DFT results

Ge–Ge bond breaking in GeH(GeH3)2–GeH3 by hydrolysis under acid (H3O⁺) in aqueous medium, a molecular model of germanium, 3 further explicit waters, etchant at 1 mol/L, dissociative path / r2SCAN-D4/SMD//B3LYP-D4 (remark: this method missed its lab check) / Gibbs free energy of the reactant complex relative to the separated reactants at 25 °C: 32.3 kJ/mol / Gibbs energy of the first transition state relative to the separated reactants (Ge-Ge breaks and H transfer, 25 °C): 182.2 kJ/mol / free energy of the bond-cleaved intermediate (no replacement group bound) with respect to the isolated reactants at 25 °C: 141.8 kJ/mol / Gibbs free energy change from the separated reactants to the product complex at 25 °C: 56.5 kJ/mol
diamond cubic Si (space group Fd-3m), In on Si's site next to S on Si's site, charge 0, spin 1/2, about C3v symmetry, nucleus: In with 3 Si at 2.52 Å and 1 S at 2.69 Å, part of the defect, 3.99 Å from the atom with the most spin / DD-PBE0 on HSE06 geometries (remark: probably depends on the cell's size) / net unpaired spin inside the atomic Voronoi polyhedron: 0.018 electrons
fluorinated hexagonal wurtzite (P6_3mc) ZnO(10-10) with 11.9 F/nm², ligand transfer F* + B(NMe2)3 → NMe2* + BF(NMe2)2, which hands NMe2 to a top Zn atom (originally bonded to 4 F and 1 O), 1.34 nm² cell / HSE06-D3(BJ)//r2SCAN+rVV10 (remark: r2SCAN+rVV10 missed its lab check on barriers; a structure isn't fully relaxed; its electronic state is in doubt; other bonds change too; the path was followed in a higher electronic state; the surface is metastable, as it has a lower form) / activation energy from the adsorbed state: 0.95 eV / E_TS relative to the separated reactants: 0.32 eV / reverse activation energy from the adsorbed products: 1.23 eV
a-HfO2 on a-In3GaZn2O8, interstitial O (charge -2; 0.7 Å into the amorphous HfO2 from the interface; nearest its centre are O at 0.0 Å, Zn at 2.0 Å and Hf at 2.1 Å) in a stack / PBEsol on HSE06 geometries (remark: atoms' shifts narrowly missed their lab check; one small model of the interface; includes a wider rearrangement of the stack) / defect-induced initial-state O 1s binding-energy shift averaged over 2 atoms 2.9 Å from the defect center: -0.43 eV / defect-induced O 1s core-level binding-energy shift without final-state effects, for an individual atom 3.0 Å from the defect centre: -0.18 eV / defect-induced O 1s core-level binding-energy shift without final-state effects, for an individual atom 3.1 Å from the defect centre: -0.42 eV / defect-induced In 3d core-level binding-energy shift without final-state effects, for an individual atom 3.2 Å from the defect centre: -0.39 eV / defect-induced O 1s core-level binding-energy shift without final-state effects, for an individual atom 3.3 Å from the defect centre: -0.57 eV / defect-induced initial-state O 1s binding-energy shift for one atom 3.4 Å from the defect center (lower-valued of 2 site types at that distance): -0.55 eV
monoclinic hafnium oxide (space group No. 14), O vacancy paired with Nb substituting for Hf, charge -3, spin 1, on the O site with 3 Hf at a mean 2.08 Å, about C1 symmetry, nucleus: Nb with 4 O at 2.10 to 2.24 Å and 1 Hf at 2.78 Å, part of the defect and with the most spin / r2SCAN on HSE06 geometries (remark: not checked against measurements; the ground state is unsure) / ⁹³Nb quadrupolar coupling constant (C_Q): -77.6 MHz
amorphous In-Zn-O with In:Zn = 2:1, In atom (with a share of the trapped electrons; neighbours O at 2.12, 2.13, 2.16 and 2.47 Å; nearest metal In at 3.07 Å; 1.64 Å from the defect) at an O vacancy (charge 0; the missing O was bonded to 3 In; nearest metals In at 1.6 Å, In at 2.0 Å, In at 2.1 Å, Zn at 3.6 Å and Zn at 3.6 Å) / r2SCAN meta-GGA (remark: a learned potential made the glass) / number of s electrons gained within the atom's sphere on introducing the defect: 0.10
amorphous In-Zn-O with In:Zn = 5:1, O atom (neighbours Zn at 2.00 Å (which has 5 O), Zn at 2.02 Å (4 O), Zn at 2.16 Å (5 O), In at 2.18 Å (5 O); 2.75 Å from the defect) at an O vacancy (charge 0; the missing O was bonded to 3 In; nearest metals In at 1.8 Å, In at 1.9 Å, In at 2.2 Å, Zn at 3.4 Å and Zn at 3.5 Å) / LAK on r2SCAN geometries (remark: such values missed their lab check; a learned potential made the glass; it may ionize in a larger cell; includes a lasting rearrangement of the glass; the sign means little, as η is near 1) / ¹⁷O NMR quadrupolar coupling parameter C_Q: -2.01 MHz / asymmetry parameter η of the electric field gradient tensor: 0.90
amorphous HfO2 capacitor with TiN(001) electrodes, Hf atom (bonded to 5 O at 2.01 to 2.43 Å and 2 N at 2.12 to 2.50 Å; bonded to the added N; 2.6 Å into the amorphous HfO2 from the electrode's outer plane) at interstitial N (2.2 Å into the amorphous HfO2 from the electrode's outer plane) in a stack / r2SCAN ΔSCF (remark: atoms' shifts narrowly missed their lab check; one small model of the interface; the stack has a lower, rebuilt form; includes a wider rearrangement of the stack; without the defect, a final state screened by an electron from the metal, up to 1 eV under the poorly screened one; the frozen core made Hf's shifts 21% too large in test molecules) / Hf 4f chemical shift relative to the same atom in the absence of the defect: 0.06 eV
rutile (titanium dioxide), Ru substituting for Ti, charge +2, spin 1, about C2 symmetry, nucleus: O with 1 Ru at 1.93 Å and 2 Ti at 1.98 to 2.03 Å, 1.93 Å from the atom with the most spin, mean of 2 alike / DD-PBE0 on HSE06 geometries / isotropic hyperfine parameter a for ¹⁷O: -4.12 MHz / A_dip(¹⁷O) (A∥ = A_iso + 2A_dip): -7.09 MHz / C_Q(¹⁷O): -3.70 MHz / net unpaired spin inside the atomic Voronoi polyhedron: 0.155 electrons
hydroxylated α-Al2O3(0001), with 15.3 bridging OH per nm², reaction O-H* + CoCp(CO)2 → O-Co(CO)2* + CpH (first ligand exchange), 1.37 nm² cell / rev-vdW-DF2//r2SCAN+rVV10 (remark: not checked against measurements; other bonds change too) / energy of reaction between isolated reactants and isolated products: 0.73 eV
α-cristobalite SiO2(101) surface with 4.9 single silanol groups per nm², band of the Si-O stretch of OH bonded to Si (mixed with the bend of OH bonded to Si; motion of the slab's own bonds; the 3rd highest in wavenumber of 3 such; one mode per cell) at the reacting site after the step O-H* + SiPh(OMe)3 → O-SiPh(OMe)2* + MeOH, 1.6 nm² cell / r2SCAN+rVV10 (remark: not checked against measurements; the product may have lower forms) / integrated IR absorption intensity per cell, polarised along the surface normal: 34 km/mol
gallium nitride (GaN), H interstitial paired with Fe substituting for Ga, in its lowest form at each charge / r2SCAN meta-GGA (remark: not checked against measurements) / lowest principal elastic dipole moment at charge 0 (positive sign: defect expands the lattice): 6.9 eV / middle principal value of the elastic dipole tensor P_ij at q = 0 (positive = expands the crystal): 7.3 eV / largest principal value of the elastic dipole tensor in charge state 0 (positive for lattice expansion): 12.5 eV
O vacancy near the interface of SiO2 on the (0001) and (000-1) faces of 4H-SiC, 1.2 Å into the amorphous SiO2 from interface 2, the C face, (000-1), of 4H-SiC against SiO2, total charge 0, reaction: Si-Si + H2O → Si-OH + H-Si / HISS (remark: one path at one site in one model; the top is that of the reactants' approach, before the bond breaks; the bond breaks after this top; not checked against measurements) / transition-state energy relative to the isolated neutral site and gas-phase H2O: -0.29 eV
one cobalt adatom on a 1×1 commensurate platinum overlayer two atomic layers thick on Ir(111) / r2SCAN+rVV10 (remark: the added element's arrangement is assumed) / shortest distance to an Pt atom at the transition state of the lowest-barrier hop: 2.38 Å / height above the topmost atom of the clean surface at the saddle point of the lowest-barrier hop: 1.89 Å / Bader partial charge at the lowest-barrier hop's transition state: 0.67 e / magnitude of the adatom's Hirshfeld spin moment at the transition state of the lowest-barrier hop: 2.49 μB
gaseous Ti(CH3NCH2)(N(CH3)2)Cl2 / ωB97M-V//ωB97X-D3(BJ) / GS spin multiplicity: 2
Be and Ge co-doped wurtzite AlN (4.17% and 4.17% of cation sites, respectively), stress-free, one quasi-random Al44Be2Ge2N48 cell, uniform polarization reversal through the layered hexagonal structure / r2SCAN+rVV10 (remark: not checked against measurements) / energy barrier for polarization reversal: 247.2 meV per formula unit / energy of the polarization-reversed state with respect to the starting state, for a fixed dopant arrangement: 0.5 meV per formula unit / P_sp (half the switching charge along c): 136.2 μC/cm²